DFT results

compound & space group & method & result & experimental value \\
\hline
strontium bismuth vanadium oxide (SrBiVO$_{5}$) & P1 & r²SCAN+rVV10 & theoretical density 5.89 g/cm3; cohesive energy per atom 5.49 eV atom⁻¹ & - \\
gold ruthenium oxide (AuRuO$_{2}$) & Imm2 & r²SCAN & theoretical density 10.27 g/cm3; signed distance to the hull of all other phases (positive above) 219 meV atom⁻¹; cohesive energy per atom 4.53 eV atom⁻¹; D(E$_{F}$) 0.31 per eV per atom & - \\
AlGeBO$_{5}$ & Pnnm & r²SCAN & theoretical density 4.08 g/cm3; cohesive energy per atom 5.95 eV atom⁻¹ & - \\
bismuth cobalt gallium oxide (BiCo$_{2}$GaO$_{5}$) & Aem2 & r²SCAN+U+rVV10 & theoretical density 7.66 g/cm3; signed distance to the hull of all other phases (positive above) 143 meV atom⁻¹ & - \\
nickel molybdenum nitride (NiMo$_{2}$N$_{3}$) & P-31m & r²SCAN & theoretical density 8.43 g/cm3; signed distance to the hull of all other phases (positive above) 65 meV atom⁻¹; cohesive energy per atom 5.42 eV atom⁻¹; D(E$_{F}$) 0.25 per eV per atom & - \\
PtVSbS$_{6}$ & P2$_{1}$/m & r²SCAN+rVV10 & theoretical density 5.07 g/cm3; signed distance to the hull of all other phases (positive above) 17 meV atom⁻¹; cohesive energy per atom 4.17 eV atom⁻¹ & - \\
La-Co-Ga compound La$_{10}$Co$_{7}$Ga$_{3}$ & Pmc2$_{1}$ & r²SCAN & theoretical density 6.79 g/cm3; signed distance to the hull of all other phases (positive above) 66 meV atom⁻¹; cohesive energy per atom 4.24 eV atom⁻¹; D(E$_{F}$) 0.69 per eV per atom & - \\
cesium barium iron oxide (Cs$_{2}$BaFe$_{12}$O$_{20}$) & Fm-3 & r²SCAN+U & theoretical density 4.13 g/cm3 & - \\
cobalt aluminum boride (CoAlB) & Pmmm & r²SCAN & theoretical density 5.55 g/cm3; signed distance to the hull of all other phases (positive above) 97 meV atom⁻¹; cohesive energy per atom 5.10 eV atom⁻¹; D(E$_{F}$) 0.26 per eV per atom & - \\
CuFeO(OH)2F & P1 & r²SCAN+U+rVV10 & theoretical density 4.60 g/cm3; signed distance to the hull of all other phases (positive above) 23 meV atom⁻¹ & - \\
platinum vanadium telluride (PtV$_{2}$Te$_{3}$) & Pmmn & r²SCAN+rVV10 & theoretical density 7.16 g/cm3; cohesive energy per atom 4.30 eV atom⁻¹; D(E$_{F}$) 0.439 per eV per atom & - \\
vanadium(II) oxide (VO) & P2$_{1}$2$_{1}$2 & r²SCAN+U & theoretical density 5.57 g/cm3; signed distance to the hull of all other phases (positive above) 363 meV atom⁻¹ & VO (rock-salt, Fm-3m): density = 5.758 g/cm³ (287 K) \\
tungsten beryllium carbide (WBeC) & Pnma & r²SCAN & theoretical density 12.54 g/cm3; cohesive energy per atom 6.25 eV atom⁻¹; D(E$_{F}$) 0.109 per eV per atom & - \\
yttrium cobalt manganese oxide (YCoMnO$_{5}$) & C2/c & r²SCAN+U & theoretical density 5.16 g/cm3; signed distance to the hull of all other phases (positive above) 123 meV atom⁻¹ & - \\
Nb-Co-Pd compound NbCoPd$_{4}$ & P4/nmm & r²SCAN & theoretical density 10.89 g/cm3; signed distance to the hull of all other phases (positive above) 76 meV atom⁻¹; cohesive energy per atom 4.84 eV atom⁻¹; D(E$_{F}$) 0.60 per eV per atom & - \\
copper palladium oxide (CuPd$_{2}$O$_{3}$) & Cmme & r²SCAN+U & theoretical density 7.52 g/cm3; D(E$_{F}$) 0.053 per eV per atom & - \\
palladium hafnium oxide (PdHfO$_{4}$) & Pca2$_{1}$ & r²SCAN & theoretical density 8.54 g/cm3; signed distance to the hull of all other phases (positive above) 51 meV atom⁻¹; cohesive energy per atom 5.71 eV atom⁻¹ & - \\
molybdenum oxide dibromide (MoOBr$_{2}$) & Immm & r²SCAN+rVV10 & theoretical density 5.10 g/cm3; signed distance to the hull of all other phases (positive above) 41 meV atom⁻¹; cohesive energy per atom 4.16 eV atom⁻¹; D(E$_{F}$) 0.11 per eV per atom & - \\
copper magnesium vanadium oxide (CuMgV$_{2}$O$_{6}$) & P2$_{1}$/c & r²SCAN+U & theoretical density 4.33 g/cm3; signed distance to the hull of all other phases (positive above) 19 meV atom⁻¹ & - \\
hafnium gallium nitride (Hf$_{2}$Ga$_{2}$N) & P1 & r²SCAN & theoretical density 11.20 g/cm3; signed distance to the hull of all other phases (positive above) 73 meV atom⁻¹; cohesive energy per atom 5.63 eV atom⁻¹; D(E$_{F}$) 0.30 per eV per atom & - \\
W$_{2}$SiO$_{6}$ & Pnma & r²SCAN & theoretical density 8.10 g/cm3; signed distance to the hull of all other phases (positive above) 133 meV atom⁻¹; cohesive energy per atom 6.46 eV atom⁻¹ & - \\
LaMnFeS4 & Imma & r²SCAN & theoretical density 3.98 g/cm3; cohesive energy per atom 4.63 eV atom⁻¹ & - \\
Ni2ZrO5 & Pbam & r²SCAN+U & theoretical density 6.07 g/cm3; signed distance to the hull of all other phases (positive above) 72 meV atom⁻¹ & - \\
indium aluminum oxide (InAlO) & Pm & r²SCAN & theoretical density 5.49 g/cm3; signed distance to the hull of all other phases (positive above) 79 meV atom⁻¹; cohesive energy per atom 4.70 eV atom⁻¹; D(E$_{F}$) 0.19 per eV per atom & - \\